Calculated properties

* Pt(111) without adsorbates, one impact of a neutral 14.3 eV Xe atom, 45° off-normal incidence, aimed along a line 1.63 Å from one top-layer Pt atom and 1.95 Å from another, substrate temperature 0 K, depths relative to the highest substrate atom, negative above it: r2SCAN molecular dynamics (remark: one trajectory, not a mean) distance from the projectile to the nearest atom at 89.2 fs 2.17 Å, distance from the projectile to the nearest atom at 96.3 fs 2.14 Å, distance from the projectile to the nearest atom at 128.4 fs 2.14 Å, distance from the projectile to the nearest atom at 171.5 fs 3.12 Å, distance from the projectile to the nearest atom at 213.3 fs 4.04 Å, distance from the projectile to the nearest atom at 255.2 fs 4.78 Å